GaLuO<sub>3</sub> in #8, point defect V<sub>Lu</sub><sup>0</sup> (6-fold site), 30-atom cell
functional: DFT (PBEsol)
net spin magnetization integrated over the cell: 3 Bohr magnetons
largest local magnetic moment (spin contribution): 0.398 Bohr magnetons

W2Mo2Se7Te in P3m1, neutral Mo vacancy (next to 6 Se), 36-atom cell
functional: DFT-LDA
remark: doubtful: the moment doesn't fit the electron count, so bands are partly filled on this k-mesh
net spin magnetization integrated over the cell: 0.599 Bohr magnetons
largest local magnetic moment (spin contribution): 0.070 Bohr magnetons

MgZnO2 in Pm, neutral Zn vacancy (site 2 of 3), 24-atom cell
functional: r2SCAN meta-GGA
net spin magnetization integrated over the cell: 2 Bohr magnetons
largest local magnetic moment (spin contribution): 0.459 Bohr magnetons

Ge<sub>2</sub>Si in #156, point defect V<sub>Si</sub><sup>0</sup> (site 4 of 4), 36-atom cell
functional: DFT-LDA
remark: doubtful
net spin magnetization integrated over the cell: 0.243 Bohr magnetons
largest local magnetic moment (spin contribution): 0.045 Bohr magnetons

Ni<sub>6</sub>MnO<sub>8</sub> in #166, point defect Mn<sub>Ni</sub><sup>0</sup> (site 2 of 2), 30-atom cell
functional: PBEsol+U
remark: doubtful
net spin magnetization integrated over the cell: 3 Bohr magnetons

MoSTe, point defect Sb<sub>Te</sub> in a sheet, 14.3% Sb
functional: DFT (PBE)
remark: doubtful: the moment doesn't fit the electron count, so bands are partly filled on this k-mesh
net spin magnetization integrated over the cell: 0.555 Bohr magnetons
largest local magnetic moment (spin contribution): 0.052 Bohr magnetons

InGa<sub>2</sub>AlO<sub>6</sub> in #146, point defect Ti<sub>In</sub>, 1 in 4
functional: DFT (PBEsol)
remark: doubtful: the moment doesn't fit the electron count, so bands are partly filled on this k-mesh
net spin magnetization integrated over the cell: 0.897 Bohr magnetons
largest local magnetic moment (spin contribution): 0.695 Bohr magnetons

BaSnZr<sub>2</sub>O<sub>6</sub> in #25, point defect Bi<sub>Sn</sub>, 1 in 4
functional: AM05
net spin magnetization integrated over the cell: 1 Bohr magnetons
largest local magnetic moment (spin contribution): 0.433 Bohr magnetons

InAl5N6 in P3m1, Ge substituting for Al (site 1 of 5), 20% Ge
functional: r2SCAN meta-GGA
remark: doubtful
net spin magnetization integrated over the cell: 0.086 Bohr magnetons
largest local magnetic moment (spin contribution): 0.019 Bohr magnetons

Ruddlesden–Popper Sr<sub>3</sub>Ti<sub>2</sub>O<sub>7</sub> in #139, point defect La<sub>Sr</sub> (12-fold site), 1 in 12
functional: DFT (PBEsol)
remark: doubtful: the moment doesn't fit the electron count, so bands are partly filled on this k-mesh
net spin magnetization integrated over the cell: 0.540 Bohr magnetons
largest local magnetic moment (spin contribution): 0.044 Bohr magnetons

Mg<sub>7</sub>ZnO<sub>8</sub> in #10, point defect V<sub>Mg</sub><sup>0</sup> (site 2 of 5), 32-atom cell
functional: DFT (PBE)
net spin magnetization integrated over the cell: 1.999 Bohr magnetons
largest local magnetic moment (spin contribution): 0.247 Bohr magnetons

hexagonal La2O3 in P-3m1, neutral La vacancy, 30-atom cell
functional: DFT (PBE)
net spin magnetization integrated over the cell: 3 Bohr magnetons
largest local magnetic moment (spin contribution): 0.291 Bohr magnetons

BST50 in #99, point defect V<sub>Ti</sub><sup>0</sup> (6-fold site), 30-atom cell
functional: DFT (PBE)
remark: doubtful: the moment doesn't fit the electron count, so bands are partly filled on this k-mesh
net spin magnetization integrated over the cell: 3.875 Bohr magnetons
largest local magnetic moment (spin contribution): 0.440 Bohr magnetons

MgZn<sub>2</sub>O<sub>3</sub> in #8, point defect Cu<sub>Mg</sub> (site 1 of 2), 1 in 6
functional: r2SCAN meta-GGA
net spin magnetization integrated over the cell: 1 Bohr magnetons
largest local magnetic moment (spin contribution): 0.673 Bohr magnetons

Cs<sub>5</sub>RbCl<sub>6</sub> in #164, point defect V<sub>Cl</sub><sup>0</sup> (site 1 of 3), 36-atom cell
functional: PBE+D3
remark: doubtful: the moment doesn't fit the electron count, so bands are partly filled on this k-mesh
net spin magnetization integrated over the cell: 0.557 Bohr magnetons
largest local magnetic moment (spin contribution): 0.070 Bohr magnetons

Fe<sub>3</sub>CoF<sub>8</sub> in #65, point defect H<sub>i</sub><sup>0</sup>, 24-atom cell
functional: MS2
remark: doubtful: the moment doesn't fit the electron count, so bands are partly filled on this k-mesh
net spin magnetization integrated over the cell: 2.799 Bohr magnetons
largest local magnetic moment (spin contribution): 3.651 Bohr magnetons